Computed values

Q: What does r²SCAN give for Pt2Ge in I4/mmm?
A: The Fermi-level density of states g(E$_F$) in the presence of SOC is 0.26 per eV per atom.

Q: What does r²SCAN give for TaAuZn$_2$ in P4mm?
A: The Fermi-level density of states g(E$_F$) in the presence of SOC is 0.28 per eV per atom.

Task: estimate the r²SCAN result for Sc$_2$InSb in I-4m2.
Answer: Fermi-level density of states g(E$_F$) in the presence of SOC 0.46 per eV per atom

Q: What does r2SCAN+rVV10 give for Sb$_{11}$S$_{18}$ in P1?
A: The Fermi-level density of states g(E$_F$) in the presence of SOC is 0.20 per eV per atom.

Task: estimate the r²SCAN result for ZrIr$_3$B$_2$ in P6/mmm.
Answer: Fermi-level density of states g(E$_F$) in the presence of SOC 0.39 per eV per atom and cohesive energy including spin-orbit coupling 6.81 eV/atom

Task: estimate the r²SCAN result for Zr$_5$Fe$_2$Pt in I4/mcm.
Answer: Fermi-level density of states g(E$_F$) in the presence of SOC 1.01 per eV per atom and cohesive energy including spin-orbit coupling 5.57 eV/atom

Q: What does r²SCAN give for Sc$_6$SnSi$_2$ in Immm?
A: The Fermi-level density of states g(E$_F$) in the presence of SOC is 0.64 per eV per atom.

Task: estimate the r²SCAN result for HfZr$_2$Sn$_4$Sb$_2$ in C2.
Answer: Fermi-level density of states g(E$_F$) in the presence of SOC 0.33 per eV per atom

Task: estimate the r²SCAN result for CuAu2Sn4 in C2/m.
Answer: Fermi-level density of states g(E$_F$) in the presence of SOC 0.31 per eV per atom

Task: estimate the r²SCAN result for BaScPt$_2$Al in I-4m2.
Answer: Fermi-level density of states g(E$_F$) in the presence of SOC 0.64 per eV per atom

Task: estimate the r²SCAN result for Sc5Au2 in Ibam.
Answer: Fermi-level density of states g(E$_F$) in the presence of SOC 0.47 per eV per atom

Q: What does r²SCAN give for Fe$_2$Rh$_6$Ir in C2/m?
A: The Fermi-level density of states g(E$_F$) in the presence of SOC is 1.05 per eV per atom and the cohesive energy including spin-orbit coupling is 5.29 eV/atom.

Task: estimate the r²SCAN result for Y$_2$Au$_3$Si in Pmm2.
Answer: Fermi-level density of states g(E$_F$) in the presence of SOC 0.39 per eV per atom

Q: What does r²SCAN give for Nb13Pt3 in Amm2?
A: The Fermi-level density of states g(E$_F$) in the presence of SOC is 0.82 per eV per atom and the cohesive energy including spin-orbit coupling is 6.41 eV/atom.

Task: estimate the r2SCAN+rVV10 result for Tl2Cu2UTe4 in C2/m.
Answer: Fermi-level density of states g(E$_F$) in the presence of SOC 0.27 per eV per atom

Q: What does r²SCAN give for PdPt$_2$In$_2$ in C2/c?
A: The Fermi-level density of states g(E$_F$) in the presence of SOC is 0.34 per eV per atom.

Q: What does r²SCAN give for NbW$_2$Ir$_3$ in P4/mmm?
A: The Fermi-level density of states g(E$_F$) in the presence of SOC is 0.55 per eV per atom and the cohesive energy including spin-orbit coupling is 7.17 eV/atom.

Task: estimate the r²SCAN result for Hf$_2$CuIn in P4/mmm.
Answer: Fermi-level density of states g(E$_F$) in the presence of SOC 0.58 per eV per atom

Task: estimate the r²SCAN result for Mg6Pt2In in Immm.
Answer: Fermi-level density of states g(E$_F$) in the presence of SOC 0.41 per eV per atom

Task: estimate the r²SCAN result for Sc$_6$MgSn in P4/mmm.
Answer: Fermi-level density of states g(E$_F$) in the presence of SOC 0.73 per eV per atom

Q: What does r²SCAN give for YAu$_2$Zn$_3$ in P6/mmm?
A: The Fermi-level density of states g(E$_F$) in the presence of SOC is 0.38 per eV per atom.

Task: estimate the r²SCAN result for Sc2FePtC in P4/mmm.
Answer: Fermi-level density of states g(E$_F$) in the presence of SOC 0.59 per eV per atom and cohesive energy including spin-orbit coupling 5.78 eV/atom

Q: What does r²SCAN give for YSc$_2$Sn in P4/mmm?
A: The Fermi-level density of states g(E$_F$) in the presence of SOC is 0.65 per eV per atom.

Task: estimate the r²SCAN result for Rh$_2$Pt$_2$Zn in C2/m.
Answer: Fermi-level density of states g(E$_F$) in the presence of SOC 0.87 per eV per atom and cohesive energy including spin-orbit coupling 4.68 eV/atom